compound; space group; system; functional; remark; surface energy σ [J/m²]
MgIrGe(10-10) surface; #189; film 22.8 angstroms in thickness; BLYP; doubtful: it includes the strain energy of another functional's geometry; 1.07
MgCd3SeTe3(11-20) surface; #156; film 9.0 angstroms in thickness; r²SCAN; -; 0.26
Cd2Zn3S4Se(1 0 0) surface; #119; film 3.9 angstroms in thickness; GGA-PBEsol; -; 0.37
RhPt8Pd2(1 0 0) surface; #12; film 20.3 angstroms in thickness; HSE12s; doubtful: it includes the strain energy of another functional's geometry; 1.72
GdPdSb(10-10) surface; #186; film 3.9 angstroms in thickness; GGA-PBEsol; -; 1.30
BaPd2SnSb(1 0 0) surface; #129; film 4.7 angstroms in thickness; GGA-PBEsol; -; 0.78
Rb4GaI5(1 0 0) surface; #79; film 11.2 angstroms in thickness; LDA; doubtful: it includes the strain energy of another functional's geometry; 0.19
Ti2Al3; P4/m; (110) surface, 17.7 Å film; GGA-PBEsol; -; 2.39
Cs2LiCrBr6(11-20) surface; #164; film 11.2 angstroms in thickness; r²SCAN; -; 0.18
InBi(1 0 1) surface; #129; film 10.4 angstroms in thickness; r²SCAN; doubtful: it includes the strain energy of another functional's geometry; 0.32
Mg2V3O8(1 0 0) surface; #12; film 9.8 angstroms in thickness; PET-OMat-S (machine-learned potential); -; 0.76
TaMnPt2; I4/mmm; (100) surface, 3.9 Å film; BEEF-vdW; doubtful: it includes the strain energy of another functional's geometry; 2.15
MgTaIrZn(1 1 0) surface; #216; film 8.9 angstroms in thickness; r²SCAN; -; 1.86
K2TiBr4I2(0 0 1) surface; #12; film 12.5 angstroms in thickness; GGA-PBEsol; -; 0.06
PdPtGe(10-10) surface; #186; film 10.6 angstroms in thickness; PET-OMAD-S (machine-learned potential); -; 1.76
BeZnS2; Pna21; (100) surface, 9.3 Å film; GGA-PBEsol; -; 0.56
Ca3MgIn; Cmcm; (001) surface, 5.4 Å film; HSE; doubtful: it includes the strain energy of another functional's geometry; 0.58
RbScO2(1 1 0) surface; #122; film 6.3 angstroms in thickness; HSE; -; 1.00
MgCdZnTe3(0 1 0) surface; #44; film 8.9 angstroms in thickness; PET-OMAD-S+D3(BJ) (machine-learned potential); -; 0.51
Ca4Au2Ge; R-3m; (10-11) surface, 8.6 Å film; r²SCAN; -; 0.72
Ni6SbTe2; I4mm; (100) surface, 5.6 Å film; PET-OMat-S (machine-learned potential); doubtful: the cells may differ in a second way, such as a distortion that only some of them made, so their differences needn't come from the stated change; 1.01
BaMnRhP2(1 0 0) surface; #119; film 5.9 angstroms in thickness; GGA-PBEsol; -; 1.45
GaAl3N3As(11-20) surface; #156; film 4.9 angstroms in thickness; r²SCAN; -; 1.03
Mg2CuNiGe2(0 1 0) surface; #72; film 18.5 angstroms in thickness; r2SCAN+rVV10; -; 1.06